{"formula": "clean amorphous Al2O3 surface", "case": "reaction Al(CH3COO)2* + CH3COOH(g) → Al(CH3COO)3* + H* (on O) at a top Al atom (originally bonded to 3 O), lateral cell area of 1.11 nm²", "xc": "rev-vdW-DF2//r2SCAN+rVV10", "remark": "not checked against measurements; one patch of a glass that a learned potential made", "ligand-uptake reaction energy [eV]": -1.30}
{"formula": "fluorinated monoclinic ZrO2(-111), with 18.0 F per nm²", "case": "reaction ZrI3* + F* + HI(g) → ZrI4* + HF(g) at a top Zr atom (originally bonded to already come out onto the surface, 6.4 Å from its site, and has 6 F), in a rebuilt form of the surface, 1.33 nm² cell", "xc": "RPBE//r2SCAN+rVV10", "remark": "not checked against measurements; a state may be metastable; includes a rearrangement of the surface; the surface has many rebuilt forms, and lower ones may exist; the surface is metastable, as it has a lower form", "ligand-uptake reaction energy [eV]": 0.82}
{"formula": "ZrF4(100) in the β phase", "case": "reaction Zr(HCOO)2* + F* + HCOOH(g) → Zr(HCOO)3* + HF(g) at a top Zr atom (originally bonded to 6 F), lateral cell area of 1.54 nm²", "xc": "HSE06-D3(BJ)//r2SCAN+rVV10", "remark": "not checked against measurements", "ligand-uptake reaction energy [eV]": -0.38}
{"formula": "chlorinated m-HfO2(-111) with 9.2 Cl/nm²", "case": "reaction Hf(CH3)3* + Cl* + CH4(g) → Hf(CH3)4* + HCl(g) at a top Hf atom (originally bonded to 4 O and 3 Cl), lateral cell area of 1.31 nm²", "xc": "RPBE//r2SCAN+rVV10", "remark": "not checked against measurements; includes the strain of a crowded layer; may include a rearrangement of the surface", "ligand-uptake reaction energy [eV]": 2.35}
{"formula": "α-AlF3(11-20)", "case": "reaction Al(acac)2* + F* + Sn(acac)2(g) → Al(acac)3* + SnF(acac)(g) at a top Al atom (originally bonded to 5 F), 1.39 nm² cell", "xc": "ωB97M-V//r2SCAN+rVV10", "remark": "not checked against measurements; a state may be metastable", "ligand-uptake reaction energy [eV]": 0.04}
{"formula": "fluorinated (010)-oriented beta-phase Ga2O3, fluorine areal density 11.6×10¹⁴ cm⁻²", "case": "reaction Ga(acnac)* + F* + Hacnac(g) → Ga(acnac)2* + HF(g) (acnac = 4-iminopent-2-en-2-olate) at a top Ga atom (originally bonded to 3 F and 2 O), lateral cell area of 1.37 nm²", "xc": "ωB97M-V//r2SCAN+rVV10", "remark": "not checked against measurements; a state may be metastable; the surface is metastable, as it has a lower form", "ligand-uptake reaction energy [eV]": -0.48}
{"formula": "(0001) LaF3", "case": "reaction La(Me2amd)2* + F* + H(Me2amd)(g) → La(Me2amd)3* + HF(g) (Me2amd = N,N'-dimethylacetamidinate) at a top La atom (originally bonded to 9 F), lateral cell area of 1.33 nm²", "xc": "ωB97M-V//r2SCAN+rVV10", "remark": "not checked against measurements; a state may be metastable; crowded by its periodic images", "ligand-uptake reaction energy [eV]": 2.12}
{"formula": "(10-14) MgCl2", "case": "reaction Mg(HCOO)* + Cl* + HCOOH(g) → Mg(HCOO)2* + HCl(g) at a top Mg atom (originally bonded to 5 Cl), lateral cell area of 1.56 nm²", "xc": "HSE06-D3(BJ)//r2SCAN+rVV10", "remark": "not checked against measurements", "ligand-uptake reaction energy [eV]": -0.08}
{"formula": "anatase TiO2(101) covered with 10.3 F per nm²", "case": "reaction Ti* + F* + Sn(acac)2(g) → Ti(acac)* + SnF(acac)(g) at a top Ti atom (originally bonded to 4 O and 2 F), lateral cell area of 1.16 nm²", "xc": "r2SCAN+rVV10", "remark": "not checked against measurements", "ligand-uptake reaction energy [eV]": -0.45}
{"formula": "amorphous HfF4", "case": "reaction Hf(C2H5)* + F* + Zn(C2H5)2(g) → Hf(C2H5)2* + ZnF(C2H5)(g) at a top Hf atom (originally bonded to 6 F), 1.39 nm² cell", "xc": "HSE06-D3(BJ)//r2SCAN+rVV10", "remark": "not checked against measurements; one site of one small amorphous model", "ligand-uptake reaction energy [eV]": 1.04}
{"formula": "GaF3(01-12) at its fivefold site", "case": "reaction GaCl2* + F* + SiCl4(g) → GaCl3* + SiFCl3(g) at a top Ga atom (originally bonded to 5 F), lateral cell area of 2.01 nm²", "xc": "HSE06-D3(BJ)//r2SCAN+rVV10", "remark": "not checked against measurements; a state may be metastable", "ligand-uptake reaction energy [eV]": 0.05}
{"formula": "ZrF4(100) in the β phase", "case": "reaction Zr* + F* + Al(CH3)3(g) → Zr(CH3)* + AlF(CH3)2(g) at a top Zr atom (originally bonded to 6 F), lateral cell area of 1.54 nm²", "xc": "HSE06-D3(BJ)//r2SCAN+rVV10", "remark": "not checked against measurements", "ligand-uptake reaction energy [eV]": 0.22}
{"formula": "(10-10) surface of fluorinated wurtzite-type ZnO, 11.9 F atoms/nm²", "case": "reaction Zn(HCOO)* + F* + HCOOH(g) → Zn(HCOO)2* + HF(g) at a top Zn atom (originally bonded to 4 F and 1 O), lateral cell area of 1.34 nm²", "xc": "HSE06-D3(BJ)//r2SCAN+rVV10", "remark": "not checked against measurements; the surface is metastable, as it has a lower form", "ligand-uptake reaction energy [eV]": -0.61}
{"formula": "fluorinated bixbyite In2O3(111), F areal density 3.4 × 10¹⁴ cm⁻²", "case": "reaction In(Me2amd)2* + F* + H(Me2amd)(g) → In(Me2amd)3* + HF(g) (Me2amd = N,N'-dimethylacetamidinate) at a top In atom (originally bonded to 3 O and 3 F), lateral cell area of 1.78 nm²", "xc": "rev-vdW-DF2//r2SCAN+rVV10", "remark": "not checked against measurements; a state may be metastable", "ligand-uptake reaction energy [eV]": 1.46}